1. Fe1 Mn1 Ni2 (Pmmm), (010) plane strained biaxially by -0.75%: MEAM (force field) strain energy 0.866 meV/atom, average in-plane stress (tensile positive) -1.601 GPa
2. Ga1 O4 Pb1 Y1 (I4mm): MACE-MPA-0+D3(BJ) (machine-learned potential) enthalpy of formation -2.34 eV atom⁻¹